Simulation summary

Formula, Case, Functional, Remark, Result
amorphous SiO₂ with 4.1 OH/nm², "reaction O-H* + Hf(NMe2)4 → O-Hf(NMe2)3* + HNMe2 (Hf(NMe2)4 = tetrakis(dimethylamido)hafnium) at a full inhibitor layer of bis(dimethylamino)dimethylsilane (bound by SiMe2(NMe2)2 + H* → SiC4H12N* + C2H7N; 2.1 per nm²), less one molecule per cell,, 1.45 nm² cell, gas at 10 Pa", transition-state theory on rev-vdW-DF2//r²SCAN+rVV10, "not checked against measurements; from a constrained structure, not a true saddle; one patch of a glass that a learned potential made; the reference layer relaxed to a lower form; the slab has a lower form; with estimated vibrations", "base-10 logarithm of the per-site net rate in s⁻¹ at 150 °C, assuming no competing reactions -1.0; base-10 logarithm of the per-site net rate in s⁻¹ at 250 °C, assuming no competing reactions -1.8; base-10 logarithm of the per-site net rate in s⁻¹ at 350 °C, assuming no competing reactions -2.4"
amorphous InGaZnO₄ generated with a cooling rate of 270 K/ps, "Zn atom (bonded to 6 O; 3.65 Å from the defect) at interstitial H (charge -1; as H on metal; nearest metals Zn at 1.7 Å, In at 1.9 Å, Zn at 2.6 Å, Ga at 2.8 Å and Ga at 3.0 Å)", r2SCAN meta-GGA, "not checked against measurements; a learned potential made the glass; usually not the lowest form at this charge; without the cell's charged background, about 0.2 eV higher per unit of positive charge; with the core hole its sign may differ", "initial-state ΔBE(Zn 1s) vs. the Zn mean in the defect-free film -0.25 eV; initial-state contribution to the Zn 1s binding energy shift, referenced to the same atom with no defect present -0.07 eV"
hydroxylated monoclinic HfO₂(1̄11) with 2.3×10¹⁴ cm⁻² terminal and 2.3×10¹⁴ cm⁻² bridging OH groups, "reaction O-H* + O-HfCl3* → (O)2HfCl2* + HCl (later ligand exchange; following O-H* + HfCl4 → O-HfCl3* + HCl; the grafted Hf is bonded to two O and one OH of the surface), 1.31 nm² cell", r²SCAN+rVV10, -, transition-state Bader charge of the reacting O atom -1.26 e; transition-state Bader charge of the reacting H atom 0.40 e; transition-state Bader charge of the reacting Cl atom -0.37 e
"thermal ALD Ru on Ru(0001), pulse sequence Ru(Cp)2 → O₂", "doses: 10 Pa for 2 s then 100 Pa for 10 s, with 5 s purges", a mean-field microkinetic model on optB88-vdW//rev-vdW-DF2 (worse than guessing on published processes), "this model missed its lab check; the model has no sink for the precursor's carbon, so any that stays limits growth; no growth of Ru, with solid RuO2 favoured; that may be false, as this functional puts deposition too far uphill", net areal density of Ru atoms added per cycle at 100 °C 0.00 atoms/nm²; net areal density of Ru atoms added per cycle at 200 °C 0.00 atoms/nm²